DFT results

the coincidence interface of B20 CoSi(001) with N-terminated TiN(111) (6:15 surface unit cells, twist angle 0°, in-plane strain in TiN of 1.5% and -2.4%) was studied in r2SCAN+rVV10 (remark: not checked against measurements; an idealized interface; the interface was relaxed in a higher electronic state; its electronic or magnetic state is unsure), where its work of cleaving inside the CoSi, leaving its interfacial layer attached equals 3.92 J/m².